Si3GeSn2 (100) in Imm2 (slab thickness 6.2 Å, H-passivated) was studied in PBEsol, where its distance between the film's outermost nuclei other than H equals 4.230 Å and its shortest distance between two atoms other than H equals 2.338 Å.